First-principles data

Calculations on CsNaTlBi [R3m] with MACE-MPA-0 (machine-learned potential) yield a B_0 of 11 GPa.

With SevenNet-0 (machine-learned potential), we obtain for ZrNi2Ge [P63/mmc] a B_0 of 151 GPa.

With PBEsol, we obtain for Rb2NbI6 [Fm-3m] a B_0 of 13 GPa.

With r²SCAN, we obtain for SrPbTe2 [P4/mmm] (lattice fixed to that of CaPbTe2) a B_0 of 51 GPa.

With PBEsol, we obtain for MnNi2Al3 [P4/mmm] a B_0 of 163 GPa.

Calculations on Li3AuI4 [Amm2] with PBEsol yield a B_0 of 20 GPa.

Calculations on AgSnCl3 [P1] with MACE-MPA-0 (machine-learned potential) yield a B_0 of 11 GPa.

Calculations on W4AgRhAl6 [P-3m1] with PET-OMat-S (machine-learned potential) yield a B_0 of 175 GPa.

With PBEsol, we obtain for Cd2STe [Pmc21] a B_0 of 50 GPa.

Calculations on Cr4NiGaS8 [F-43m] with MACE-MPA-0 (machine-learned potential) yield a B_0 of 71 GPa.

With HSE06, we obtain for Ca4RhAg3 [R-3m] a B_0 of 43 GPa.

Calculations on VSi [P213] with r²SCAN yield a B_0 of 190 GPa.

Calculations on Sc5Sn4 [C2/m] with PET-MAD-S 1.6 (machine-learned potential) yield a B_0 of 71 GPa.

With MACE-MPA-0+D3(BJ) (machine-learned potential), we obtain for CH8N4O4Se [P-1] a B_0 of 24 GPa.

With MACE-MPA-0 (machine-learned potential), we obtain for Pd12AuSn3 [P4/mmm] a B_0 of 142 GPa.

Calculations on Ti2V2C3N [R-3m] with PET-MAD-S 1.6 (machine-learned potential) yield a B_0 of 244 GPa.